Simulation summary

Calculations on the rhombohedral MgSeSrTe (11-20) surface (space group R3m) (6.5 Å slab) with AM05 yield an ionization energy of 4.05 eV.